DFT results

compound; symmetry; system; method; remark; result
cadmium(II) telluride (CdTe); -; (110) slab, top layer CdTe, then CdTe; r²SCAN+rVV10; -; E_surf 0.4 J m⁻²
chalcopyrite silver gallium diselenide; -; point defect Ag_Ga, in the growth that favours it most; r²SCAN+rVV10 with HSE06 band edges; further charges may be stable; "defect formation energy ΔHD,q (q = +1, EF = EV) 1.58 eV; defect formation energy ΔHD,q (q = -1, EF = EV) 1.63 eV; defect formation energy ΔHD,q (q = -2, EF = EV) 2.67 eV"
elemental silicon (Si); -; migration of the H interstitial, +1 charge state; r2SCAN; -; three-dimensional diffusion barrier 0.48 eV
BaO₇Si₂Zn₂; Cmcm, #63; (110) slab, top layer 2 O, then Si; r2SCAN; -; E_surf 0.8 J m⁻²